r²SCAN predicts that Sc2MnNi9 [P4/mmm] has a ρλ figure of merit along the worst transport axis of 20.3 ×10⁻¹⁶ Ω m² and a transport spin polarization P_t of 19 %.